Calculated properties

r2SCAN run on AgSc2Y6 (P42/mnm) finished: maximum ρλ over the transport axes = 48.3 ×10⁻¹⁶ Ω m²
r2SCAN+rVV10 run on CuInTiTe3 (Cmcm) finished: maximum ρλ over the transport axes = 198 ×10⁻¹⁶ Ω m²
r2SCAN run on AuPd6Sr2Ge (C2/m) finished: maximum ρλ over the transport axes = 28.0 ×10⁻¹⁶ Ω m²
r2SCAN run on CdPd2Sm2 (P4/mbm) finished: maximum ρλ over the transport axes = 16.6 ×10⁻¹⁶ Ω m²
r2SCAN run on Bi2GaAu4Sb (P2/m) finished: maximum ρλ over the transport axes = 12.9 ×10⁻¹⁶ Ω m²
r2SCAN run on Fe11CrY (Imm2) finished: maximum ρλ over the transport axes = 26.3 ×10⁻¹⁶ Ω m², current spin polarization = 69 %
r2SCAN run on AuPdGdSi2 (I-4m2) finished: maximum ρλ over the transport axes = 19.6 ×10⁻¹⁶ Ω m²
r2SCAN run on PdMn2Zr3 (P4/mmm) finished: maximum ρλ over the transport axes = 13.0 ×10⁻¹⁶ Ω m², current spin polarization = 30 %
r2SCAN run on Ru3La5 (P-1) finished: maximum ρλ over the transport axes = 35.1 ×10⁻¹⁶ Ω m²
r2SCAN run on Ga4InZn2 (Immm) finished: maximum ρλ over the transport axes = 8.72 ×10⁻¹⁶ Ω m²
r2SCAN run on PtSc3C4 (Immm) finished: maximum ρλ over the transport axes = 82.1 ×10⁻¹⁶ Ω m²
r2SCAN+rVV10 run on ZrSnBi (P4/nmm) finished: maximum ρλ over the transport axes = 54.2 ×10⁻¹⁶ Ω m²